compound	symmetry	case	functional	remark	pair binding energy (positive when binding is favorable) [eV]
Ru	P6<sub>3</sub>/mmc	H-N interstitial pair, 96-site supercell, H–N distance 2.42 Å, 3 shared host neighbors, H coordinated by 6 Ru and N by 6 Ru	RPBE on rescaled r2SCAN geometries	not checked against measurements	-0.109